Simulation summary

| Formula | Space group | Case | Theory | Remark | Defect formation energy [eV] |
|---|---|---|---|---|---|
| SnGePbSi₅ | No. 8 | neutral Sn-site vacancy, 32-atom cell, chemical potentials of the pure elements | PET-MAD-S 1.6 (machine-learned potential) | - | 1.71 |
| Fr₂LiInCl₆ | No. 225 | neutral Li-site vacancy, 40-atom cell, chemical potentials of the pure elements | HSE06 hybrid DFT | doubtful: it includes the strain energy of another functional's geometry | 5.17 |